First-principles data

fergusonite YTaO<sub>4</sub> [#15], (110) face, 14.2-Å-thick slab; GGA-PBEsol; γ<sub>surf</sub> 1.14 J/m^2
hexagonal Sr<sub>3</sub>RhIn<sub>3</sub>Sn<sub>2</sub> [#189], (10-10) face, 20.0-Å-thick slab; r2SCAN+SOC (remark: doubtful: it includes the strain energy of another functional's geometry); γ<sub>surf</sub> 0.69 J/m^2
tetragonal Mg<sub>2</sub>PdBi [#123], (110) face, 9.3-Å-thick slab; PET-OMat-S (machine-learned potential); γ<sub>surf</sub> 0.60 J/m^2
monoclinic Ba<sub>3</sub>Ga<sub>4</sub>Si<sub>2</sub> [#12], (110) face, 4.0-Å-thick slab; HSE (remark: doubtful: it includes the strain energy of another functional's geometry); γ<sub>surf</sub> 0.75 J/m^2
Au3Sb2 [Pbam], (010) surface, 16.8 Å film; HSE (remark: doubtful: it includes the strain energy of another functional's geometry); γ<sub>surf</sub> 0.40 J/m^2
orthorhombic Cs<sub>2</sub>PdTe<sub>2</sub> [#71], (010) face, 16.4-Å-thick slab; GGA-PBEsol; γ<sub>surf</sub> 0.32 J/m^2
tetragonal Na<sub>3</sub>GaI<sub>4</sub> [#139], (100) face, 6.4-Å-thick slab; GGA-PBEsol; γ<sub>surf</sub> 0.11 J/m^2
rhombohedral Au [#166], (0001) face, 7.1-Å-thick slab; r2SCAN+SOC; γ<sub>surf</sub> 0.87 J/m^2; vs measured: Au (Fm-3m): mean surface energy 1.41 J/m² (near melting point)
monoclinic LaRuSi<sub>2</sub> [#11], (010) face, 6.1-Å-thick slab; GGA-PBEsol; γ<sub>surf</sub> 1.62 J/m^2
tetragonal BaPtIn<sub>3</sub> [#129], (100) face, 9.6-Å-thick slab; GGA-PBEsol; γ<sub>surf</sub> 0.77 J/m^2
monoclinic HfTiN [#12], (001) face, 9.7-Å-thick slab; r²SCAN; γ<sub>surf</sub> 1.95 J/m^2
rhombohedral CaZnAsH [#166], (11-20) face, 6.1-Å-thick slab; HISS (remark: doubtful: it includes the strain energy of another functional's geometry); γ<sub>surf</sub> 0.74 J/m^2
tetragonal Mg<sub>5</sub>Rh<sub>4</sub>Pt [#123], (110) face, 8.7-Å-thick slab; r²SCAN; γ<sub>surf</sub> 1.66 J/m^2
hexagonal SrCuAs [#187], (11-20) face, 10.4-Å-thick slab; GGA-PBEsol; γ<sub>surf</sub> 0.99 J/m^2
tetragonal Mg<sub>3</sub>RhCu<sub>2</sub> [#123], (110) face, 4.4-Å-thick slab; r2SCAN+SOC; γ<sub>surf</sub> 1.22 J/m^2
tetragonal CaPdMnGe<sub>2</sub> [#119], (100) face, 6.2-Å-thick slab; GGA-PBEsol; γ<sub>surf</sub> 1.34 J/m^2